harmonic transition-state theory on rev-vdW-DF2 run on the reaction SiH3Cl* → SiH2Cl* + H* on Si-terminated tetragonal WSi2(112) precovered with 8.0 Cl per nm², 1.24 nm² cell (remark: this method missed its lab check on clean surfaces' barriers; the layer has a lower arrangement that the search missed; the surface itself rearranges; the layer rearranges into a higher form than its reference, and a lower one may exist; may include a further rebuilding of the surface) finished: log10 of the reaction probability per collision from the gas (300 °C, if the layer doesn't block it) = -13.0